Computed values

RPBE gives Cu on the Ni site at the (011) twin boundary in MnP-type NiSi (solute coverage of 1.51 nm⁻²) (remark: not checked against measurements) a segregation energy from the same sort of site in bulk NiSi (negative if bound) (most stable site) of -0.27 eV.